Computed values

barium iridium germanide (BaIrGe3) (space group I4mm) by r²SCAN => Ir quadrupolar coupling constant CQ (absolute value) 24.0 MHz, highest pure quadrupole resonance frequency of iridium 12.0 MHz